KNa2AsO4 (I-42m), (100) surface, 8.6 Å film
functional: DFT-LDA
remark: doubtful: it includes the strain energy of another functional's geometry
γ_surf: 0.73 J/m²

ordered TiSi₀.₅Sn₀.₅ (Pmn2₁, #31), (100) surface plane, 5.7 Å film
functional: DFT (PBE)
E_vac − EF: 4.16 eV

ordered GaP₀.₄As₀.₄Sb₀.₂ (Imm2, #44), (100) surface plane, 8.0 Å film
functional: DFT (PBEsol)
γ_surf: 0.68 J/m²

rock salt BaS (Fm-3m, #225), (110) surface plane, 11.2 Å film
functional: HSE06 hybrid DFT
electron affinity (EA): 1.77 eV
experimental value: BaS (cubic, Fm-3m): electron affinity = 0.84 eV (800 K)

PbSi5 (C2/m), (110) surface, 3.9 Å film
functional: DFT (PBEsol)
γ_surf: 0.79 J/m²

Na₃Sb (Immm, #71)
functional: PBE0@PBE
calculated energy band gap: 1.63 eV
experimental value: Na3Sb (hexagonal, P63/mmc): band gap = 1.1 eV (n-type photocathode)

ordered SnSe₀.₅Te₀.₅ (R-3m, #166), (11-20) surface plane, 8.6 Å film
functional: HSE06 hybrid DFT
calculated energy band gap: 0.94 eV

Mg₂PCl (P-6m2, #187), S-for-Cl substitution, 1 in 8
functional: DFT-LDA
remark: doubtful
total spin magnetic moment of the cell: 0.141 Bohr magnetons
largest on-site spin moment: 0.017 Bohr magnetons

ordered NaAlSi₀.₅Ge₀.₅ (P4mm, #99)
functional: DFT-LDA
near-Fermi-level density of states (DOS, window half-width ≈ 0.4 eV): 0.169 states/eV per atom

ZnCu₃O₄ (Pmmm, #47)
functional: DFT (PBE)
near-Fermi-level density of states (DOS, window half-width ≈ 0.4 eV): 0.699 states/eV per atom

ordered InTe₀.₂₅Se₀.₅S₀.₂₅ (P3m1, #156), N-for-S substitution, 1 in 4
functional: DFT-LDA
remark: doubtful: the moment doesn't fit the electron count, so bands are partly filled on this k-mesh
total spin magnetic moment of the cell: 0.885 Bohr magnetons
largest on-site spin moment: 0.185 Bohr magnetons

NaMnH4 (Cmmm), (010) surface, 10.2 Å film
functional: DFT (PBEsol)
near-Fermi-level density of states (DOS, window half-width ≈ 0.2 eV): 0.224 states/eV per atom
spin polarization ratio near the Fermi energy: -72.54 %
largest on-site spin moment: 2.817 Bohr magnetons